Simulation summary

Al(C2H5)Cl* on Al-terminated D0₂₃ (tI16) ZrAl3(110) by rev-vdW-DF2 → minimum bond length from adsorbed-species aluminum to surface zirconium 2.80 Å, shortest adsorbate-surface Al-Al bond length 2.86 Å, minimum bond length from adsorbed-species chlorine to surface aluminum 2.38 Å, aluminum–carbon bond length in the adsorbate 1.98 Å, longest C-H bond length in the adsorbate 1.11 Å, internal C-C bond length of the adsorbate 1.54 Å